{"formula": "Gd-substituted polar orthorhombic Hf0.5Zr0.5O2 with Gd on 6.25% of cation sites and 1.56% of the O sites vacant to compensate it", "case": "(001) film at 0% biaxial strain, one quasi-random Hf15Zr15Gd2O63 cell", "xc": "PBEsol", "remark": "not checked against measurements; 4f levels left out", "calculated energy band gap (counting any defect levels) [eV]": 3.4}
{"formula": "(21-30)-oriented 180° domain wall in GaN with the wurtzite structure", "case": "an IDB* with a kink every 2½ cells, whose step moves those kinks, at +2% biaxial strain across the polar axis", "xc": "HSE06 on r²SCAN+rVV10 geometries", "remark": "not checked against measurements; small changes of the gap are unreliable", "calculated energy band gap (of a single domain, on the supercell's k-mesh) [eV]": 2.9, "calculated energy band gap (with the walls, on the supercell's k-mesh) [eV]": 2.9, "E_VBM − E_VBM(single domain) [eV]": 0.04, "conduction-band edge shift relative to a single domain [eV]": 0.01}